Computed values

Within BEEF-vdW, the (001) surface of Y2PbTe4 (space group C2/m) (13.6 Å film) (remark: doubtful: it includes the strain energy of another functional's geometry) is found to have a surface energy of 0.66 J/m^2.

Within SCAN+rVV10, tungsten incorporated on the zirconium sublattice in monoclinic Zr2Hf3CN4 (space group C2/m, #12) (1-in-6 replacement) (remark: doubtful: it includes the strain energy of another functional's geometry) is found to have a substitution energy of 3.27 eV.

rhombohedral FeLiO3 (space group R-3, #148) was studied in TASK, where its max. atomic spin moment ms equals 2.719 μB.

The (10-10) facet of trigonal MoTa5 (space group P-3m1, #164) (4.0 Å thick) was studied in r2SCAN, where its average nearest-neighbor distance equals 2.612 Å, its z_max − z_min of the slab's atomic positions equals 2.527 Å and its smallest interatomic separation equals 2.528 Å.

Within HSE12, trigonal CoFe4 (space group P-3m1, #164) is found to have a density of electronic states g(E) within roughly 0.2 eV on either side of the Fermi level of 0.669 states/eV per atom.

Within optB88-vdW, a neutral iridium-site vacancy in tetragonal PtIrScMg (space group P4mm, #99) (supercell size: 32 atoms) is found to have a density of electronic states g(E) within roughly 0.4 eV on either side of the Fermi level of 0.310 states/eV per atom.

The (0001) facet of hexagonal AlCuMg2 (space group P63/mmc, #194) (12.6 Å thick) was studied in HSE06 (remark: doubtful: it includes the strain energy of another functional's geometry), where its surface energy equals 0.79 J/m^2.

Tin incorporated on the indium sublattice in rhombohedral InAgLi2Cl6 (space group R3, #146) (1-in-4 replacement) was studied in r²SCAN+rVV10, where its net spin magnetisation per cell equals 1 μB and its max. atomic spin moment ms equals 0.283 μB.